Calculated properties

formula & system & theory & remark & result \\
\hline
Re2/Mo(110) & lowest form found, unreacted with the surface & PBEsol & the same calculation in r2SCAN+rVV10 missed its lab check & island binding energy per atom with respect to well-separated adatoms (> 0 if bound) 0.08 eV; binding energy of one atom to the rest of the adsorbed cluster, relative to an isolated adatom (positive if bound) 0.17 eV; formation energy per atom with respect to bulk metal 1.41 eV; average energy per atom needed to remove all atoms of the cluster from the surface to vacuum as free atoms 7.38 eV \\
clean TiN(100) surface with an adsorbed Zn_5 cluster & lowest form found, unreacted with the surface & r²SCAN+rVV10 & this method missed its lab check; a larger cell may hold a lower, longer shape & island binding energy per atom with respect to well-separated adatoms (> 0 if bound) 0.56 eV; binding energy of one atom to the rest of the adsorbed cluster, relative to an isolated adatom (positive if bound) 0.61 eV; formation energy per atom with respect to bulk metal 0.71 eV; average energy per atom needed to remove all atoms of the cluster from the surface to vacuum as free atoms 0.97 eV; energy required to break up into separate 3- and 2-atom clusters on the surface 1.28 eV \\